First-principles data

Crystal & Space group & System & Theory & Remark & Result & lab value \\
\hline
triclinic AlAsO4 (aluminum orthoarsenate) & #2 & - & r²SCAN & - & bulk modulus 242 GPa & AlAsO4 (trigonal, P3121): bulk modulus = 36 GPa \\
Cd4Sb4AsP3 & C2 & temperature: 600, bands: hse06, carriers: electrons, doping: 19 & phonons at Γ and the response to a field (r²SCAN) & - & static permittivity, as AMSET was given it 13.5; polar phonon's effective energy 16 meV & - \\
PdAs2 & Pa-3 & - & r²SCAN & - & density 7.76 g/cm³; energy above competing phases -97 meV/atom; cohesive energy 3.62 eV/atom; states at Fermi level 0.15 per eV per atom & density = 7.9 g/cm³ \\
SiTeS & P3221 & - & r²SCAN & - & net magnetic moment 0.00 μB per atom & - \\
monoclinic BiSbTe3 & #11 & - & r²SCAN+rVV10 & - & net magnetic moment 0.00 μB per atom & - \\
trigonal Sr3HfV2O9 & #164 & - & r²SCAN & the magnetic order is undecided & largest atomic moment 0.82 μB; magnetisation 0.13 T; size of the spin polarisation at Fermi level 100 %; lead of parallel spins over the best other order 1 meV per magnetic atom & - \\
cubic Hf3Ni3Sb4 & #220 & temperature: 300, bands: hse06, carriers: electrons, doping: 19 & AMSET without the carriers' screening of phonons (r²SCAN's bands fitted to HSE06's, with spin-orbit coupling) & - & mobility of electrons at 300 K by AMSET 269 cm²/(V s); mobility of electrons at 300 K by AMSET along the second-best axis 269 cm²/(V s); share of polar phonons in the pure crystal's scattering of electrons at 300 K 95 %; rate at which polar phonons scatter electrons in the pure crystal at 300 K 16.9 per ps; mobility with 10¹⁹ electrons per cm³ at 300 K by AMSET 215 cm²/(V s); conductivity with 10¹⁹ electrons per cm³ at 300 K by AMSET 344 S/cm & - \\
trigonal Mg2BeTeSe2 & #156 & - & r²SCAN+rVV10 & - & shear modulus 21 GPa; Young's modulus 57 GPa & - \\
Na4SrFe3(PO4)4 & Pm & - & r²SCAN+U & without LO-TO splitting & highest zone-center phonon frequency 1203 cm⁻¹ & - \\
monoclinic Bi2MnTiO6 & #6 & (010) surface & r²SCAN+U & - & surface energy 0.96 J/m² & - \\
tetragonal HfAu2 & #139 & - & r²SCAN+rVV10 & - & calculated band gap 0.00 eV & - \\
rhombohedral PbCN2 (lead carbodiimide) & #166 & - & HSE06 & - & calculated least direct gap 3.11 eV & - \\